1. Zr3SnC (No. 221): r²SCAN+rVV10 average surface energy γ_avg of the Wulff particle 1.69 J m-2, fractional area of the dominant set of symmetry-equivalent faces on the Wulff polyhedron 54 %, flatness of the crystal's equilibrium form 1, elongation of the equilibrium crystal habit 1, Wadell sphericity of the Wulff polyhedron 0.94, nanoparticle formation energy (size 5 nm) -0.390 eV atom⁻¹
2. Fe8Ga (R-3): r2SCAN average surface energy γ_avg of the Wulff particle 2.38 J m-2, flatness of the crystal's equilibrium form 1, elongation of the equilibrium crystal habit 1.01, Wadell sphericity of the Wulff polyhedron 0.97, nanoparticle formation energy (size 5 nm) 0.155 eV atom⁻¹